Simulation summary

| Compound | Space group | Case | Method | Remark | Result |
|---|---|---|---|---|---|
| Mg3Si2 | P4/mbm | Ge-on-Si substitution, substitution level 1/16 | PET-MAD-S 1.6 (machine-learned potential) | - | substitution energy -0.24 eV |
| LaAuAs | P6_3/mmc | - | HSE06 | - | density of states within about 0.2 eV of the Fermi level 0.649 states/eV per atom |
| HgZnSeTe(11-20) surface | P3m1 | film thickness 6.4 Å | HSE06 | - | ionization potential 5.88 eV |
| Ti3InN(010) surface | C2/m | film thickness 4.1 Å | PBEsol | - | density of states within about 0.2 eV of the Fermi level 1.107 states/eV per atom |
| W3Mo3Al2(10-10) surface | R32 | film thickness 10.1 Å | HSE06 | doubtful: it includes the strain energy of another functional's geometry | surface energy 3.27 J/m² |
| rhombohedral Bi2Te3 | - | Ta-on-Bi substitution, substitution level 1/14 | vdW-DF2 | doubtful: the moment doesn't fit the electron count, so bands are partly filled on this k-mesh | net spin moment of the cell 1.816 μB; largest spin moment on one atom 0.862 μB |
| Na3POS3 | Cmc21 | Se substituting for S (5-fold site), 8.33% Se | EV93 | - | calculated widest gap near the Fermi level 3.237 eV; calculated gap between filled and empty levels 3.237 eV |
| BaZnCl4 | Pbcn | - | HSE06 | - | calculated smallest direct gap 6.155 eV |
| Sr2Ga3 | Cmcm | neutral Ga vacancy (site 2 of 3), strontium-rich, 50 atoms/cell | PBEsol | - | defect formation energy 0.76 eV |
| BaCaAg2Zn2(11-20) surface | P-3m1 | film thickness 4.7 Å | r2SCAN | - | surface energy 0.76 J/m² |
| LiBaBi(100) surface | P4/nmm | film thickness 14.9 Å | PBEsol | - | calculated smallest direct gap 0.713 eV |
| Ta2MoCo9 | P-3m1 | neutral Ta vacancy, 36 atoms per supercell | HSE06 | - | density of states within about 0.4 eV of the Fermi level 0.351 states/eV per atom |